Simulation summary

With PBEsol, we obtain for the (10-11) surface of Ta7Cr6 (space group R-3m, No. 166) (4.2 Å film) a work function of 4.10 eV.